DFT results

At the r2SCAN-L level, AlHf4N4 (#87) shows a mean atomic volume of 12.2 A^3/atom. At the sX-LDA level, LiTlCl2 (#63) (ε_biax = -1.5% in the (010) plane) shows a calculated band-gap energy of 3.67 eV.